Task: estimate the rev-vdW-DF2 result for Al3GeN in #221 (at a pressure of 12 GPa).
Answer: density of states within about 0.2 eV of the Fermi level 0.212 states/eV per atom

Task: estimate the MS0 result for CaCd3Se2Te2 in P3m1.
Answer: hole mass (harmonic mean over directions) 0.324 m_e

Q: What does HSE06+D3(BJ) give for SbB2NAs2 in #44 (at a pressure of 3 GPa)?
A: The theoretical band gap is 0.00 eV.

Task: estimate the DFT (LDA) result for NpSi3 in P4/mmm.
Answer: elastic Debye temperature 461.4 K

Q: What does DFT-HSE06 give for Al2Ag2TaGe in #139?
A: The volume is 17.1 Å³ per atom.

Q: What does DFT-r2SCAN give for NiPd2Sc in #123 (opposite spins on successive (100) layers)?
A: The density of states within about 0.4 eV of the Fermi level is 0.842 states/eV per atom and the largest spin moment on one atom is 0.207 μB.

Task: estimate the DFT-PBEsol result for CsPbI3 in Cmcm (+1.6% biaxial strain in the (001) plane, other dimensions held).
Answer: onset of strong absorption (10 per μm) 2.561 eV, reflectance at 589 nm 22.05 %, refractive index at 589 nm 2.771, extinction coefficient at 589 nm 0.002, refractive index at 193 nm 1.804 and extinction coefficient at 193 nm 1.198
In experiments on unstrained CsPbI3 (phase not stated), the refractive index is 2.46 (at 435 nm).

Task: estimate the DFT-PBEsol result for aluminum diboride in #191 (under uniaxial strain of +1% in the [11-20] direction).
Answer: density of states within about 0.2 eV of the Fermi level 0.124 states/eV per atom, energy relative to the unstrained cell 1.512 meV/atom and uniaxial stress, positive in tension 5.498 GPa

Task: estimate the DFT-r2SCAN result for CsRbNbCl4Br2 in I-4m2 (-3% uniaxial strain along [001]).
Answer: density of states within about 0.2 eV of the Fermi level 1.219 states/eV per atom, energy relative to the unstrained cell 1.295 meV/atom and uniaxial stress, positive in tension -0.372 GPa

Q: What does DFT-PBEsol give for AlRbP in #12 (in the unit cell of RbInP)?
A: The bulk modulus is 14 GPa.

Q: What does PET-OMat-S (machine-learned potential) give for Sn3InMg4Ba2 in #115 (remark: without LO-TO splitting)?
A: The top optical phonon is 248 cm⁻¹.

Q: What does Stillinger-Weber (force field) give for CdHgSSe in P3m1 (-2.4% biaxial strain in the (0001) plane)?
A: The volume is 25.6 Å³ per atom.

Task: estimate the v2-sregTM result for ZrNbSe4 in P2/m.
Answer: density of states within about 0.2 eV of the Fermi level 0.443 states/eV per atom

Q: What does DFT-PBEsol give for Sn2TiWSe8 in #12 (ε_biax = +1% in the (001) plane)?
A: The energy relative to the unstrained cell is 0.845 meV/atom and the mean in-plane stress, positive in tension is 0.577 GPa.

Task: estimate the PET-OMat-S+D3(BJ) (machine-learned potential) result for SnCaS2 in #74.
Answer: transverse speed of sound in a polycrystal 2.870 km/s and elastic Debye temperature 332.0 K

Task: estimate the MS2 result for Au3Ta in #221.
Answer: density of states within about 0.2 eV of the Fermi level 1.688 states/eV per atom and mean Fermi velocity 2.048 10⁵ m/s

Task: estimate the r2SCAN+D3(BJ) result for Sr10N4SeS3 in #1 (-3% (010) biaxial strain, out-of-plane dimension fixed).
Answer: theoretical band gap 1.19 eV

Q: What does DFT-HSE06 give for NbTiSi2As2 in #99?
A: The energy of formation is -0.71 eV per atom.

Q: What does WC give for ZnMgC2N4 in #166?
A: The energy of formation is -0.42 eV per atom.

Q: What does DFT-HSE06 give for AlGaY2N4 in #12?
A: The theoretical band gap is 2.15 eV.

Q: What does N12 give for Cd3MgSTe3 in #156?
A: The theoretical band gap is 0.89 eV.

Q: What does DFT-PBEsol give for MgCuInTe3 in Cm?
A: The hole mass (harmonic mean over directions) is 0.200 m_e, the shear modulus (Hill average) is 16.52 GPa, the Young's modulus (Hill average) is 44.14 GPa, the Poisson's ratio (Hill average) is 0.336 and the longitudinal speed of sound in a polycrystal is 3.567 km/s.

Q: What does DFT-PBEsol give for NbCo in #221 (in the unit cell of CoV)?
A: The theoretical band gap is 0.00 eV.

Q: What does AM05 give for silver aluminum sulfide in #156 (under uniaxial strain of -0.5% in the [11-20] direction)?
A: The energy relative to the unstrained cell is 0.165 meV/atom and the uniaxial stress, positive in tension is -0.541 GPa.

Q: What does PET-OMAD-S (machine-learned potential) give for In3N2Sb in P31m (+1% uniaxial strain along [0001])?
A: The energy relative to the unstrained cell is 0.935 meV/atom and the uniaxial stress, positive in tension is 1.416 GPa.

Q: What does rVV10 give for SnIrSSe3 in Pm?
A: The bulk modulus is 54 GPa.

Q: What does DFT-r2SCAN give for GaRuIn in #63?
A: The energy of formation is -0.09 eV per atom.

Q: What does mBEEF give for VWTa2S8 in #156?
A: The largest spin moment on one atom is 1.196 μB.

Q: What does DFT-PBEsol give for BiInK2Br6 in #146?
A: The elastic Debye temperature is 110.1 K.

Q: What does DFT-PBEsol give for TiMo5 in Cmmm?
A: The density of states within about 0.2 eV of the Fermi level is 0.471 states/eV per atom, the shear modulus (Hill average) is 110.0 GPa, the Young's modulus (Hill average) is 287.9 GPa, the Poisson's ratio (Hill average) is 0.309, the longitudinal speed of sound in a polycrystal is 6.452 km/s and the transverse speed of sound in a polycrystal is 3.391 km/s.

Q: What does DFT-PBEsol give for Pt2Ge2TeSe in P21 (+1% uniaxial strain along [010])?
A: The energy relative to the unstrained cell is 1.223 meV/atom and the uniaxial stress, positive in tension is 2.144 GPa.

Q: What does PET-OMAD-S (machine-learned potential) give for In2HfSiO7 in Cm (+0.8% uniaxial strain along [001])?
A: The energy relative to the unstrained cell is 0.250 meV/atom and the uniaxial stress, positive in tension is 0.781 GPa.